First-principles data

Compound	System	Theory	Remark	Te 3d core-level binding energy shift relative to substitutional Te on the P site in charge state +1 [eV]
gallium phosphide	Te–Si defect pair (Te(P)–Si(Ga)), charge 0, atom: Te with 3 Ga at 2.61 Å, part of the defect	PBEsol ΔSCF on r2SCAN geometries	such values missed their lab check, which had only other elements; one k-point can split like atoms by about 0.3 eV	-0.72